Simulation summary

At the r²SCAN+rVV10 level, TiO2 (anatase, 16 f.u.) with Ba on 1 of the Ti sites and 2 H in interstitial positions (minimum-energy configuration among those examined, symmetry C2, at zero applied stress, ideal anatase axes ordered a ≤ b) (remark: this method missed its lab check) shows a soft-mode frequency along a of 258 cm-1, a soft-mode frequency along b of 258 cm-1, a soft-mode frequency along c of 337 cm-1, a soft-mode share of the ionic permittivity along a of 0.24, a soft-mode share of the ionic permittivity along b of 0.24 and a soft-mode share of the ionic permittivity along c of 0.15.

According to r²SCAN+rVV10, a superlattice of alternating (001) layers of perovskite SrTiO3 and BaZrO3 (3 and 1 cation planes in turn, stress-free, space group Pc, pseudocubic axes a ≤ b) (remark: this method missed its lab check; the cell is polar, so this may be a frozen ferroelectric's response; omits the quantum motion that keeps real SrTiO3 non-polar) has a soft-mode frequency along a of 136 cm-1, a soft-mode frequency along b of 136 cm-1, a soft-mode frequency along c of 153 cm-1, a soft-mode share of the ionic permittivity along a of 0.18, a soft-mode share of the ionic permittivity along b of 0.18 and a soft-mode share of the ionic permittivity along c of 0.49.